First-principles data

the reaction CH3CH(CH3)CH3* → CH3CH(CH2)CH3* + H* on Al/Co-terminated CoAl(110) | rev-vdW-DF2 (remark: not checked against measurements) | reaction energy (each species adsorbed separately): -0.19 eV
the reaction AlHCl* → AlCl* + H* on Al-terminated RuAl(100) | r2SCAN+rVV10//rev-vdW-DF2 (remark: this method puts whole depositions too far uphill) | reaction energy (each species adsorbed separately): 0.88 eV
Cl-covered Si(111), reaction Si2H6(g) + Cl* → SiH3* + SiH3Cl(g) (exchange with a surface group; the two bonds swap partners) at a surface Si atom, 1.15 nm² cell | rev-vdW-DF2//r2SCAN+rVV10 (remark: not checked against measurements) | reaction energy (from the separated reactants to the separated products): -0.28 eV
a-AlN, reaction Al-N + NH3 → Al-NH2 + H-N of one molecule with one Al-N bond, arithmetic mean across 3 typical bonds | PBE0-D3(BJ) on r2SCAN+rVV10 geometries (remark: the same calculation in r2SCAN+rVV10 missed its lab check on reaction energies; a learned potential made the glass; the search is unsure in glasses with a metal; many such bonds gave no path; at some sites the attacked bond doesn't fully break; at some sites it includes a lasting rearrangement of the glass) | reaction energy (from the free gas and the empty glass, negative if favourable): 1.87 eV
amorphous Al<sub>2</sub>O<sub>3</sub> surface bearing 7.2 OH groups per nm², reaction MoCl5 → MoCl4* + Cl* at a full inhibitor layer of (dimethylamino)dimethyl(octyl)silane (bound by SiMe2(nOct)(NMe2) + H* → SiC10H23* + C2H7N; 2.7 per nm²), less one molecule per cell,, 1.11 nm² surface unit cell | r2SCAN+rVV10 (remark: not checked against measurements; energies may be too low, as the slab itself rearranged; in the adsorbed product the ligand only bridges to the surface; one patch of a glass that a learned potential made; the slab has a lower form) | reaction energy (from the separated reactants to the adsorbed products): -1.00 eV
reaction H2* + F* → HF* + H* on Mo(110) precovered with 8.0 O per nm², 1.12 nm² surface supercell | rev-vdW-DF2 (remark: not checked against measurements) | reaction energy (each species adsorbed separately): 0.36 eV
dissociation of adsorbed CCO into adsorbed C2 and O on Ir(211) | optB88-vdW//rev-vdW-DF2 (remark: not checked against measurements) | reaction energy (each species adsorbed separately): -0.33 eV
Ge(110) with H termination away from the reaction site, reaction SiH2Cl* → SiH* + HCl(g) (elimination from an adsorbed fragment; the group's Cl leaves with one of its own H atoms) at two bonded surface atoms (Ge-SiH2Cl and Ge-H), surface cell area 1.36 nm² | RPBE//r2SCAN+rVV10 (remark: not checked against measurements) | reaction energy (to the separated products): 2.19 eV | reaction energy (to the adsorbed products, before desorption): 2.10 eV | desorption energy of the gaseous product: 0.09 eV
reaction Al(Me-amd)* → Al* + Me-amd* on Ru(10-11), Me-amd: N,N'-dimethylacetamidinate | optB88-vdW//rev-vdW-DF2 (remark: this method puts whole depositions too far uphill) | reaction energy (each species adsorbed separately): -0.14 eV
reaction CH<sub>3</sub>CH<sub>2</sub>C(a) → CH<sub>3</sub>CHC(a) + H(a) on δ-Ni<sub>2</sub>Si(100), Ni termination, b < a < c axis convention | optB88-vdW//rev-vdW-DF2 (remark: not checked against measurements) | reaction energy (each species adsorbed separately): 0.00 eV
GaN(10-10) with every surface Ga capped by one NH<sub>2</sub> and every surface N by one H, reaction N-GaMe2* + NH2 → N-GaMe(CH2)* + NH3 (hydrogen abstraction by a radical; following N-H* + GaMe3 → N-GaMe2* + CH4; the grafted Ga is bonded to one N and one NH2 of the surface), 0.99 nm² surface cell | r2SCAN+rVV10 (remark: not checked against measurements) | reaction energy (from the separated reactants to the separated products): -0.39 eV | reaction energy (from the separated reactants to the separated products, at the best site found): -0.45 eV | reaction energy (from the separated reactants to the adsorbed products, before desorption): -0.72 eV | desorption energy of the gaseous product: 0.33 eV
the reaction Al(N(CH3)2)2(iPr-amd)* → Al(N(CH3)2)(iPr-amd)* + N(CH3)2* on Al/Ni-terminated NiAl(110), iPr-amd: N,N'-diisopropylacetamidinate | optB88-vdW//rev-vdW-DF2 (remark: this method puts whole depositions too far uphill) | reaction energy (each species adsorbed separately): -0.23 eV
bare Co(0001), reaction MoO2Cl2 → MoOCl2* + O* at a full inhibitor layer of aniline (bound by aniline → C6H6N* + ½ H2; 2.0 per nm²), less one molecule per cell,, 1.47 nm² cell | optB88-vdW//r2SCAN+rVV10 (remark: not checked against measurements; the inhibitors move aside, over an unknown barrier) | reaction energy (from the separated reactants to the adsorbed products): -2.10 eV
COOH* → CO<sub>2</sub>* + H* on the Si-terminated (10-11) surface of hexagonal MoSi<sub>2</sub> | r2SCAN+rVV10//rev-vdW-DF2 (remark: not checked against measurements; the surface itself rearranges) | reaction energy (each species adsorbed separately): -0.23 eV
H-H bond scission in adsorbed H<sub>2</sub> to give 2 H* on Cu(111) | rev-vdW-DF2 (remark: not checked against measurements) | reaction energy (each species adsorbed separately): -0.37 eV
otherwise H-terminated Si(001)-(2×1) with a top layer of Ge, reaction PHC(CH3)3* → PH2* + CH2C(CH3)2(g) (β-hydride elimination; the group's β H atom goes to the P atom that bore the alkyl) at the two atoms of one dimer (Ge-PHC(CH3)3 and Ge-H), surface cell area 2.36 nm² | HSE06-D3(BJ)//r2SCAN+rVV10 (remark: not checked against measurements) | reaction energy (to the separated products): 1.23 eV | reaction energy (to the adsorbed products, before desorption): 0.98 eV | desorption energy of the gaseous product: 0.25 eV
splitting of surface-bound Mo(NH<sub>3</sub>)Br<sub>2</sub> into surface-bound Mo(NH<sub>2</sub>)Br<sub>2</sub> and one hydrogen adatom on the (001) face of beta-Mo<sub>2</sub>N terminated by molybdenum and nitrogen | rev-vdW-DF2 (remark: this method puts whole depositions too far uphill) | reaction energy (each species adsorbed separately): -0.30 eV
the reaction C2H2* → 2 CH* on Si-terminated C49-TiSi2(021) (axes a < c < b) | RPBE//rev-vdW-DF2 (remark: not checked against measurements) | reaction energy (each species adsorbed separately): -0.67 eV
α-cristobalite SiO<sub>2</sub>(101) surface with 4.9 single silanols/nm², etch step (*O)3HfF + HCl(g) → (*O)2HfClF···*OH (HCl adding across the Hf-O back bond; Hf in place of the reacting Si atom), 1.63 nm² supercell | RPBE//r2SCAN+rVV10 (remark: not checked against measurements) | reaction energy (from the separated reactants to the product): -0.14 eV | reaction energy (from the separated reactants to the product, at the best site found): -0.49 eV
the reaction Ir(acac)2* → Ir(acac)* + acac* on Al/Ir-terminated IrAl(110), acac: acetylacetonate | r2SCAN+rVV10//rev-vdW-DF2 (remark: this method puts whole depositions too far uphill) | reaction energy (each species adsorbed separately): -0.41 eV
breakdown of CHCHO already adsorbed on platinum (111) into HCO* and CH* | rev-vdW-DF2 (remark: not checked against measurements) | reaction energy (each species adsorbed separately): -0.52 eV
cyclo[C(CH<sub>2</sub>CH<sub>3</sub>)(O)CHCHCHCH]_ad → CH<sub>3</sub>CH<sub>2</sub>C(O)CHCHCHCH_ad on the (111) surface of Rh | r2SCAN+rVV10//rev-vdW-DF2 (remark: not checked against measurements; the slab's lower magnetic state isn't used) | reaction energy (each species adsorbed separately): -0.58 eV
hydroxylated m-ZrO<sub>2</sub>(-111) slab carrying 4.5 bridging OH per nm², reaction [C4H11O3P]* + Ru(tmm)(CO)3 → [C4H11O3P]Ru(tmm)(CO)2* + CO (Ru(tmm)(CO)3 = tricarbonyl(trimethylenemethane)ruthenium) at a full inhibitor layer of butylphosphonic acid (bound by BuPO3H2 + OH* → PC4H10O3* + H2O; 4.5 per nm²), less one molecule per cell,, 1.33 nm² surface unit cell | r2SCAN+rVV10 (remark: not checked against measurements; the reference layer relaxed to a lower form) | reaction energy (from the separated reactants to the adsorbed products): 1.43 eV | reaction energy (from the separated reactants to the separated products): 1.69 eV
reaction Ta((CH3)3CN)(N(CH3)2)3* + H* → Ta((CH3)3CN)(N(CH3)2)2* + HN(CH3)2* on N-terminated ε-TaN(10-11) | rev-vdW-DF2 (remark: this method puts whole depositions too far uphill) | reaction energy (each species adsorbed separately): -1.08 eV
amorphous Nb2O5, reaction Nb-O + H2O → Nb-OH + H-O of one molecule with one Nb-O bond, at one 1.88 Å bond picked for a low transition state, with the attacked Nb bonded to 5 O, and the leaving O to 2 Nb at an angle of 99° to the bond | PBE0-D3(BJ) on r2SCAN+rVV10 geometries (remark: the same calculation in r2SCAN+rVV10 missed its lab check on reaction energies; a learned potential made the glass; other bonds change too; the search is unsure in glasses with a metal; the molecule splits at another bond first; the attacked bond doesn't fully break) | reaction energy (from the free gas and the empty glass, negative if favourable): -1.32 eV
hydroxylated (-111) surface of monoclinic HfO<sub>2</sub>, bearing 2.3 terminal and 2.3 bridging OH groups per square nanometre, reaction O-H* + O-HfBr3* → (O)2HfBr2* + HBr (later ligand exchange; following O-H* + HfBr4 → O-HfBr3* + HBr; the grafted Hf is bonded to two O and one OH of the surface), surface cell area 1.31 nm² | RPBE//r2SCAN+rVV10 (remark: not checked against measurements; other bonds change too) | reaction energy (to the separated products): 1.43 eV | reaction energy (to the adsorbed products, before desorption): 1.41 eV | desorption energy of the gaseous product: 0.01 eV
the reaction SiI2* → SiI* + I* on Si-terminated ZrSi2(021) (axes c < a < b) | RPBE//rev-vdW-DF2 (remark: not checked against measurements) | reaction energy (each species adsorbed separately): -1.11 eV
surface-mediated loss of the P(CH<sub>3</sub>)<sub>3</sub> ligand, Cu(P(CH<sub>3</sub>)<sub>3</sub>)* → Cu* + P(CH<sub>3</sub>)<sub>3</sub>*, on Al-terminated θ-CuAl<sub>2</sub>(001) | rev-vdW-DF2 (remark: this method puts whole depositions too far uphill; the surface itself rearranges) | reaction energy (each species adsorbed separately): 0.51 eV
decomposition CH<sub>3</sub>CH<sub>2</sub>CH<sub>3</sub>* → CH<sub>3</sub>CH<sub>2</sub>CH<sub>2</sub>* + H* over Al-terminated γ-TiAl(110) | r2SCAN+rVV10//rev-vdW-DF2 (remark: not checked against measurements; the slab's lower magnetic state isn't used) | reaction energy (each species adsorbed separately): 0.20 eV
surface reaction Al(CH<sub>3</sub>)<sub>2</sub>(ads) + TaCl<sub>5</sub>(ads) → Al(CH<sub>3</sub>)<sub>2</sub>Cl(ads) + TaCl<sub>4</sub>(ads) on Al-terminated Al<sub>3</sub>Ta(110) | optB88-vdW//rev-vdW-DF2 (remark: this method puts whole depositions too far uphill; the program warned about an electronic state) | reaction energy (each species adsorbed separately): -1.34 eV
(0001) face of 4H-SiC with a single OH on every outermost silicon, reaction O-H* + MoO2Cl2 → O-MoO2Cl* + HCl, 0.98 nm² surface unit cell | rev-vdW-DF2//r2SCAN+rVV10 (remark: not checked against measurements; on the hexagonally stacked one of this polytype's two terraces) | reaction energy (from the separated reactants to the adsorbed products): -0.45 eV | reaction energy (from the separated reactants to the separated products): -0.15 eV | desorption energy of the gaseous product: 0.29 eV
the reaction CoH* + H* → Co* + H2* on Co/Si-terminated CoSi(100) | rev-vdW-DF2 (remark: this method puts whole depositions too far uphill) | reaction energy (each species adsorbed separately): 0.21 eV